{"formula": "In2Sb2TeS5", "sg": "Cm, #8", "xc": "DFT (LDA)", "ΔE_mix vs. P3m1 InSbS3 and P3m1 InSbTe3 [meV atom⁻¹]": 57.36}